Computed values

VNbC (P2/m, No. 10) / PET-OMat-S (machine-learned potential) / lowest zone-center optical phonon frequency (negative if imaginary): 177.0 1/cm
titania (TiO2) (P3221, No. 154), (0001) plane strained biaxially by +1.6%, remaining dimensions unchanged / Buckingham (force field) / lowest zone-center optical phonon frequency (negative if imaginary): 79.03 1/cm